Calculated properties

1. Sc2Pd8Te (P4/mmm): TM density of states within about 0.4 eV of the Fermi level 0.310 states/eV per atom